{"compound": "thermal ALD of Ir on Ir(100) using CpIr(1,3-butadiene) and N2H4", "system": "doses: 10 Pa for 2 s then 100 Pa for 10 s, with 5 s purges", "method": "a mean-field microkinetic model on r2SCAN+rVV10//rev-vdW-DF2 (worse than guessing on published processes)", "remark": "this model missed its lab check; the model has no sink for the precursor's carbon, so any that stays limits growth; self-limited growth", "net Ir atom uptake per ALD cycle at 400 °C [atoms/nm²]": 1.1}
{"compound": "Ge(100)-(2×1) with coadsorbed SH and H (one pair per dimer, all SH along one edge of the dimer row)", "system": "band of the Ge-S stretch of SH bonded to Ge (mixed with the Ge-S stretch of S bonded to Ge and Si; 2 modes per cell) at the reacting site after the step S-H* + SiMe3(NMe2) → S-SiMe3* + HNMe2, 1.3 nm² supercell", "method": "DFT-PBEsol", "remark": "not checked against measurements; the product may have lower forms", "infrared intensity I⊥ (per cell, field perpendicular to the surface plane) [km/mol]": 8.5}
{"compound": "aqueous H2O2 with F⁻ oxidizing the Ge-Ge bond of the germanium model cluster GeH(GeH3)(OH)-GeH3", "system": "one-step oxidation mechanism, with 3 additional explicit waters, etchant as a preformed complex at 1 M", "method": "PBE0-D3(BJ)/SMD//B3LYP-D4", "remark": "this method missed its lab check", "G(reactant complex) − G(separated reactants) at 25 °C [kJ mol⁻¹]": 14.8, "TS free energy vs. isolated reactants (2 new Ge-O bonds, Ge-Ge and O-O cleaved, 3 H transfers) at 25 °C [kJ mol⁻¹]": 131.3, "ΔGPC relative to isolated reactants (T = 25 °C) [kJ mol⁻¹]": -336.5}
{"compound": "short-circuited Cu(001)/PbTiO3(001)/Cu(001) capacitor with a tetragonal P4mm film", "system": "16 cation planes thick, ending in TiO2 below and PbO above, fcc Cu strained to fit the film, abrupt single-domain model, polarized toward the top interface, at the interface that the polarization points away from", "method": "r2SCAN+rVV10", "remark": "not checked against measurements; the electrode is strained by up to 8.7%", "number of contacts from film O to electrode Cu, normalized by interface area [per nm²]": 13.3, "shortest O(film)–Cu(electrode) distance [Å]": 1.92, "mean separation of film O and electrode Cu atoms in contact across the interface [Å]": 1.92, "number of contacts from film Ti to electrode Cu, normalized by interface area [per nm²]": 26.6, "shortest Ti(film)–Cu(electrode) distance [Å]": 2.97, "mean separation of film Ti and electrode Cu atoms in contact across the interface [Å]": 2.97}